{"compound": "ScPdSn", "space_group": "P-62c", "system": "face: (0 0 1)", "method": "DFT (r2SCAN)", "surface energy of the most stable (001) termination [J/m^2]": 1.08}
{"compound": "CdI2-type GeI2", "space_group": "P-3m1", "method": "r²SCAN+U+rVV10", "formation energy per atom [eV/atom]": -0.31, "observed": "formation enthalpy -92 kJ/mol, or -0.318 eV/atom (298 K)"}
{"compound": "Cu2CdSiSe3S", "space_group": "Cm", "method": "r²SCAN+rVV10", "theoretical electronic band gap [eV]": 0.93}
{"compound": "AgCd2AlS4", "space_group": "Pmn21", "method": "r²SCAN+rVV10", "compression modulus [GPa]": 67}
{"compound": "Ca2ZnO3", "space_group": "C2/c", "method": "DFT (r2SCAN)", "modulus of rigidity (G) [GPa]": 47, "modulus of elasticity [GPa]": 122}
{"compound": "Ni8Si2P", "space_group": "C2/m", "system": "(112) surface plane, treated as non-magnetic", "method": "DFT (r2SCAN)", "vacuum work function [eV]": 4.93}
{"compound": "RbAlS3", "space_group": "Cc", "method": "hybrid DFT (HSE06)", "theoretical lowest direct bandgap [eV]": 3.69, "theoretical band gap in the presence of spin-orbit coupling [eV]": 3.59, "crystal density [g/cm^3]": 2.40, "energy relative to competing phases [meV atom⁻¹]": 33}
{"compound": "Ti5Nb", "space_group": "Cm", "method": "DFT (r2SCAN)", "largest atom-resolved magnetic moment [μ_B]": 0.44, "μ_0M_s [T]": 0.00, "magnitude of the spin polarisation P at the Fermi energy [%]": 0.00}
{"compound": "Ba7FeTi20O36", "space_group": "Cm", "method": "r²SCAN+U", "largest atom-resolved magnetic moment [μ_B]": 3.38, "μ_0M_s [T]": 0.00}
{"compound": "beta-SiB3", "system": "Sb on the Si site (Sb_Si)", "method": "the study of a defect (r²SCAN, against HSE06's band edges)", "defect formation energy (DFE) with EF at the center of the band gap, under defect-favoring growth conditions [eV]": 0.37}
{"compound": "RhAuBe2", "space_group": "Fm-3m", "system": "(210) surface plane", "method": "DFT (r2SCAN)", "E_surf [J/m^2]": 1.77}
{"compound": "BaPbGeO4", "space_group": "P212121", "method": "hybrid DFT (HSE06)", "magnetic moment [μ_B/atom]": 0.00}
{"compound": "Ca2SnO4", "space_group": "Pbam", "system": "interstitial H atom (H_i)", "method": "DFT (r2SCAN)", "binding energy (BE) of one additional H atom [eV]": -1.89, "change in cell volume induced by one extra hydrogen atom [Å3]": 10.5, "net spin moment change of the simulation cell after inserting one hydrogen atom [μ_B]": 1}
{"compound": "Ti9C4O2", "space_group": "P-3c1", "method": "DFT (r2SCAN)", "compression modulus [GPa]": 210}
{"compound": "Sn2P2S6", "space_group": "R-3", "method": "vdW-DF-cx", "theoretical lowest direct bandgap [eV]": 1.63}
{"compound": "MgCuSn", "space_group": "F-43m", "method": "DFT (r2SCAN)", "formation energy per atom [eV/atom]": -0.19}
{"compound": "Sm2SeS2", "space_group": "Immm", "method": "the study of doping limits (r²SCAN+rVV10, against HSE06's band edges)", "n-type doping limit (E_CBM − EF) [eV]": -0.81, "E_pin(p-type) − E_VBM [eV]": 0.96}
{"compound": "HfTa2", "space_group": "I4/mmm", "method": "DFT (r2SCAN)", "modulus of rigidity (G) [GPa]": 57, "modulus of elasticity [GPa]": 152}
{"compound": "Fe5Ga2Al", "space_group": "I4/mmm", "method": "DFT (r2SCAN)", "crystal density [g/cm^3]": 7.35, "energy relative to competing phases [meV atom⁻¹]": 91, "cohesion energy [eV/atom]": 4.15, "total density of states (TDOS) at EF [per eV per atom]": 0.56}
{"compound": "ilmenite-type ZnTiO3", "method": "hybrid DFT (HSE06)", "theoretical electronic band gap [eV]": 4.75, "observed": "band gap 3.1 eV"}
{"compound": "La3BiCu2O8", "space_group": "Amm2", "method": "DFT (r2SCAN)", "modulus of rigidity (G) [GPa]": 59, "modulus of elasticity [GPa]": 154}
{"compound": "Li2ZnGeO4", "space_group": "Pc", "method": "hybrid DFT (HSE06)", "B (HSE06) [GPa]": 88, "shear modulus calculated with the HSE06 hybrid functional [GPa]": 47, "Young's modulus E from the HSE06 hybrid functional [GPa]": 120}
{"compound": "Nb48FeSi15", "space_group": "P1", "method": "DFT (r2SCAN)", "compression modulus [GPa]": 189}
{"compound": "Pd13Si2", "space_group": "P-1", "method": "DFT (r2SCAN)", "formation energy per atom [eV/atom]": -0.30}